Computed values

At the PBEsol on HSE06 geometries level, N on O's site next to a vacancy of O in ZrSiO4 (space group I41/amd) (charge +2, spin 1/2, about Cs symmetry, nucleus: O with 1 Si at 1.63 Å and 2 Zr at 2.15 to 2.21 Å, 2.97 Å from the atom with the most spin, mean of 2 alike) (remark: the sign means little, as η is near 1) shows a ¹⁷O C<sub>Q</sub> of -2.34 MHz.
At the HSE06//r2SCAN+rVV10 level, the removal of one surface atom as H2O(g) on amorphous Si<sub>2</sub>N<sub>2</sub>O (1.7 NH<sub>2</sub>, 3.4 OH, 3.4 NH per nm²) with 6.8 HF per nm² adsorbed (in-plane supercell area: 1.18 nm2) (remark: not checked against measurements; a rebuilt layer, which a real surface needn't reach; an upper bound; one patch of a glass that a learned potential made; the starting surface has a lower form) shows an E<sub>rem</sub>, lowest value among the sites found, any ligands sourced from the surface of 0.80 eV.
According to rev-vdW-DF2//r2SCAN+rVV10, the reaction SiH4(g) → SiH3* + H* (dissociative adsorption; SiH3 goes to the As atom and H to the Ga atom) at two top atoms that face each other across a trough (bare Ga and bare As) on GaAs(110) surface without adsorbates (1.35 nm² simulation cell) (remark: not checked against measurements) has a binding energy before reaction (negative if bound) of -0.28 eV and an energy change on going from the separated reactants to the product of -0.14 eV.
At the r2SCAN+rVV10 level, an unsupported (101) nanosheet comprising 6 cationic layers of t-HfO<sub>2</sub> (P42/nmc) (indexed to 3.6 Å × 3.6 Å × 5.2 Å, 2 H<sub>2</sub>O adsorbed on either face, 2 Gd for Hf with 1 O vacancy per 45 Å² of cell area, dopants mid-slab) (remark: not checked against measurements; the doped film is only metastable) shows an E<sub>sol</sub> (from bixbyite Gd<sub>2</sub>O<sub>3</sub>, releasing m-HfO<sub>2</sub>) of -0.442 eV per Gd.
According to rev-vdW-DF2 with spin-orbit coupling, a 4-layer stack of GaS in AbbA BccB CbbC BccB stacking (sites lettered from the bottom, anions in capitals) (remark: not checked against measurements) has a CBM weight on layer 1 from the bottom of 21 %, a CBM weight on layer 2 from the bottom of 31 %, a CBM weight on layer 3 from the bottom of 29 % and a CBM weight on layer 4 from the bottom of 18 %.
At the harmonic transition-state theory on r2SCAN+rVV10//rev-vdW-DF2 level, the CuI* dissociation step to Cu* + I* on θ-phase CuAl<sub>2</sub>(001), Al termination, 6.8 CH<sub>3</sub> per nm² precoverage (periodic surface cell of 1.46 square nanometres) (remark: the same calculation in rev-vdW-DF2 missed its lab check on clean surfaces' barriers; the surface itself rearranges; the layer rearranges into a higher form than its reference, and a lower one may exist; an adsorbed atom has sunk below the surface; no saddle, as the path falls straight to the products) shows a common logarithm of the rate constant of the back reaction in s⁻¹ per site, at 300 °C and unit coverages of 7.7.
At the PBEsol on HSE06 geometries level, a Si dangling bond (backed by two Si and one O) with added NH2 (charge 0; 0.2 Å into the amorphous SiO2 from the Si/SiO2 interface at the channel's upper face; nearest its centre are N at 0.2 Å, H at 1.1 Å and H at 1.1 Å) in a stack of HfO<sub>2</sub>-on-SiO<sub>2</sub> dielectric stack on the (001) surface of silicon (remark: atoms' shifts narrowly missed their lab check; one small model of the interface) shows a defect-induced Si 2p core-level binding energy shift (initial-state approximation, mean of 2 atoms at 3.7 Å from the defect centre) of 0.03 eV, an initial-state Si 2p XPS shift produced by the defect at a single atomic site 3.8 Å from its center of -0.01 eV, an initial-state Si 2p XPS shift produced by the defect at a single atomic site 3.9 Å from its center of 0.06 eV, an initial-state O 1s XPS shift produced by the defect at a single atomic site 4.0 Å from its center of 0.04 eV, a defect-induced O 1s core-level binding energy shift (initial-state approximation, mean of 2 atoms at 4.1 Å from the defect centre) of 0.07 eV and an initial-state Si 2p XPS shift produced by the defect at a single atomic site 4.4 Å from its center of 0.01 eV.
According to r2SCAN ΔSCF on r2SCAN+rVV10 geometries, a Cl atom (in Cl3W; bonded to W, and to 3 Ta of the surface; one of 3 alike) of the adsorbed product of the step WCl4* → WCl3* + Cl* (earlier: WCl5 dissociates at its bond to Cl) on Ta(110) (clean surface) (0.81 nm⁻² coverage) (remark: not checked against measurements; the product may have lower forms) has a Cl 2p3/2 binding energy shift relative to Cl bonded to H in gas-phase HCl (work function of the adsorbate-free surface added) of -2.37 eV, a Cl 2p3/2 BE shift, initial-state part (adsorbate-free surface WF added, reference: Cl bonded to H in gas-phase HCl) of 2.06 eV and an electronic relaxation part of the work-function-corrected chlorine 2p3/2 XPS shift vs. Cl attached to H in HCl vapour (Φ of the adsorbate-free surface added) of -4.43 eV.
According to LAK on r2SCAN geometries, an O atom (bonded to 4 In; 3.60 Å from the defect) at an O vacancy holding one H (charge -1; as H on metal; the missing O was bonded to 3 In; nearest metals In at 2.1 Å, In at 2.2 Å, In at 2.3 Å, Zn at 3.1 Å and Zn at 3.2 Å) in amorphous In-Zn-O with In:Zn = 1:1 (remark: such values missed their lab check; a learned potential made the glass; it may ionize in a larger cell; metals trap two of the electrons, and in HSE06 such forms are almost never as stable as charge +1) has a ¹⁷O quadrupole coupling C_Q (eQV_zz/h) of 2.28 MHz.
According to rev-vdW-DF2//r2SCAN+rVV10, the etch step (*Ge)GeF3 + *Ge-F → *Ge + *Ge + GeF4(g) (GeF4 leaving, with a neighbour's F; once the site has reacted with 2 F2) on F/Ge(110) at a coverage of one F on every top-layer Ge atom (lateral cell size: 1.36 nm²) (remark: r2SCAN+rVV10 missed its lab check on barriers; may include the relief of strain in an etched pit; other bonds change too) has a transition-state energy relative to the adsorbed products of 0.23 eV.
At the optB88-vdW on rev-vdW-DF2 geometries level, an ordered monolayer of the carboxylic acid C13H26O2 (R-COOH → RCOO* + H*, R = dodecyl, H* on a surface anion) on bare tetragonal SrTiO3(001), SrO-ended (remark: this kind of calculation missed its lab check; at one density or more, includes a rearrangement of the surface) shows a molecular surface concentration (3.3 or 4.95, whichever has the lower energy per molecule) of 3.30 molecules/nm².
According to LAK on r2SCAN geometries, an O atom (bonded to 1 In and 3 Zn; 3.79 Å from the defect) at interstitial H (charge -1; as H on metal; nearest metals Zn at 1.6 Å, Zn at 1.8 Å, Zn at 2.6 Å, Ga at 2.9 Å and Ga at 3.4 Å) in amorphous In-Ga-Zn-O (In:Ga:Zn = 1:3:6) (remark: such values missed their lab check; a learned potential made the glass; usually not the lowest form at this charge; includes a lasting rearrangement of the glass) has a ¹⁷O quadrupole coupling C_Q (eQV_zz/h) of -2.70 MHz.
At the DD-r2SCAN level, a defect pair of a substitutional S atom and a substitutional Zn atom in diamond cubic Si (space group Fd-3m, no. 227) (total magnetic moment 1 μB for q = +1 and 0 μB for q = 0) (remark: the carrier changes its orbital on the way; from an extrapolated curve; such barriers missed their lab check, and real ones can be far lower) shows an electron capture barrier E<sub>b</sub> (classical, CCD, initial charge state q = +1) of 1.55 eV, a Marcus electron-capture barrier, q = +1 of 2.40 eV, a classical thermal barrier for hole capture from the 1D configuration-coordinate model, starting charge state 0 of 0.01 eV and a Marcus barrier height for hole trapping at the defect with charge 0 of 0.01 eV.
At the HSE06 level, P on O's site in bixbyite In2O3 (space group Ia-3) (charge +2, spin 1/2, about C1 symmetry, nucleus: O with 4 In at 2.13 to 2.24 Å, 3.55 Å from the atom with the most spin) (remark: this charge is never the stable one) shows a PAW-sphere p spin population of the atom of 0.026 electrons.
At the HSE06 level, an interface-adjacent O interstitial in the SiO<sub>2</sub>/GaN(1-100) heterostructure (in amorphous SiO<sub>2</sub>, 0.7 Å from interface 1, coordinated by 2 Ga and 1 Si in charge state +2 and by 1 Ga and 1 Si in charge state -2) (remark: one site in one model) shows a total spin magnetization in charge state -1 of 1 Bohr magnetons, a shortest bond length of the O atom, to Si, charge state -1 of 1.607 Å, an IAO charge of the O atom, charge state -1 of -0.81 e and a max. Hirshfeld spin per atom (N, q = -1) of 0.63 Bohr magnetons.
At the r2SCAN+rVV10 level, a bilayer of boron phosphide on MoSSe (Se-Mo-S from the bottom) with its upper layer shifted 7/12 of the cell's long diagonal from AbA Ab stacking (sites lettered from the bottom, anions in capitals, strained to a common lattice, AbA Bc is at 1/3) (remark: not checked against measurements) shows a total energy relative to AbA Bc stacking of 32.39 meV per unit cell, a perpendicular distance between facing atomic planes of neighbouring layers of 3.578 Å and an electrostatic potential jump from the vacuum below to the vacuum above of -564.4 mV.